Simulation summary

Formula  Case  Functional  Remark  Segregation energy from an interstitial site in bulk Ir (negative if bound) (most stable site) [eV]
fcc Ir Σ11 (113)[11̄0] symmetric tilt grain boundary containing C solute  0.86 nm² per solute atom  r2SCAN meta-GGA  this method missed its lab check  -0.56